r2SCAN gives an O atom (bonded to 1 In and 2 Ga; 3.22 Å from the defect) at an O vacancy (charge +2; the missing O was bonded to 2 In and 1 Ga; nearest metals In at 1.9 Å, In at 2.5 Å, Ga at 2.7 Å, Ga at 3.4 Å and In at 3.8 Å) in amorphous InGaZnO4 with a low mass density of 4.75 g cm⁻³ (remark: not checked against measurements; a learned potential made the glass; without the cell's charged background, about 0.2 eV higher per unit of positive charge; with the core hole its sign may differ) an O 1s XPS binding energy shift (initial-state approximation) referenced to the mean of all O sites in the defect-free film of -0.06 eV and an initial-state O 1s core-level shift (CLS) from the same atom's binding energy in the pristine structure of -0.01 eV.